Computed values

| formula | case | functional | remark | harmonic frequency [cm^-1] |
|---|---|---|---|---|
| AlN(101̄0) with 1 ML NH₂ atop surface Al and 1 ML H atop surface N (one per site) | band of the C-H stretch of CH3 bonded to N (mixed with the antisymmetric C-H stretch of CH3 bonded to N; the 2nd highest in wavenumber of 3 such; one mode per cell) at the reacting site after the step N-H* + Hf(NMe2)4 → N-Hf(NMe2)3* + HNMe2, 0.9 nm² cell | PBEsol | the product may have lower forms | 2880 |